Simulation summary

* amorphous multicomponent oxide with In, Ga and Zn cations in a mole ratio of 1:3:6, O atom (bonded to 1 Ga and 3 Zn; 2.73 Å from the defect) at an O vacancy (charge 0; the missing O was bonded to 1 Ga and 3 Zn; nearest metals Zn at 1.5 Å, Zn at 1.6 Å, Zn at 1.9 Å, Ga at 2.6 Å and Zn at 3.1 Å): LAK on r²SCAN geometries (remark: such values missed their lab check; a learned potential made the glass; includes a lasting rearrangement of the glass) electric quadrupole coupling constant C_Q of the O-17 nucleus -3.08 MHz
* amorphous multicomponent oxide with In, Ga and Zn cations in a mole ratio of 1:1:4, O atom (bonded to 4 Zn at 1.90 to 2.07 Å), defect-free, quenched sample 2: r²SCAN with semicore states (remark: such values missed their lab check; a learned potential made the glass) electric quadrupole coupling constant C_Q of the O-17 nucleus -1.69 MHz
* amorphous multicomponent oxide with In, Ga and Zn cations in a mole ratio of 4:1:1, O atom (bonded to 2 In, 1 Ga and 1 Zn; 3.52 Å from the defect) at an O vacancy holding one H (charge -1; as H on metal; the missing O was bonded to 3 In and 1 Zn; nearest metals Ga at 1.7 Å, In at 1.7 Å, In at 2.5 Å, In at 2.9 Å and Zn at 3.2 Å): r2SCAN (remark: such values missed their lab check; a learned potential made the glass; metals trap two of the electrons, and in HSE06 such forms are almost never as stable as charge +1) electric quadrupole coupling constant C_Q of the O-17 nucleus -2.25 MHz, quadrupolar asymmetry parameter ηQ 0.11
* low-density a-InGaZnO4 (ρ = 5.24 g/cm³), O atom (bonded to 2 Ga and 1 Zn; 2.84 Å from the defect) at an O vacancy holding one H (charge -1; as H on metal; the missing O was bonded to 2 In and 1 Ga; nearest metals Ga at 1.8 Å, In at 2.2 Å, In at 2.5 Å, Ga at 3.2 Å and In at 3.5 Å): LAK on r²SCAN geometries (remark: such values missed their lab check; a learned potential made the glass; metals trap two of the electrons, and in HSE06 such forms are almost never as stable as charge +1; includes a lasting rearrangement of the glass) electric quadrupole coupling constant C_Q of the O-17 nucleus 4.93 MHz